r2SCAN+rVV10 gives orthorhombic antimony selenide (100) on a cubic yttrium platinum antimonide (110) substrate an interface separation energy of 0.90 J/m^2, a shortest film–substrate distance of 2.57 angstrom and a dipole potential step across the interface of 0.35 eV.
r2SCAN meta-GGA predicts that an YAu/germanium(001) stack has a γ_int of -0.22 J/m^2.